Compound, Symmetry, Method, Result
FeCrN2, No. 122, DFT-r2SCAN, states at the Fermi level 0.28 per eV per atom
YPtAl, No. 11, DFT-r2SCAN, mean Bader basin volume (Y) 15.1 Å³; mean Bader basin volume (Pt) 34.3 Å³; mean Bader basin volume (Al) 9.6 Å³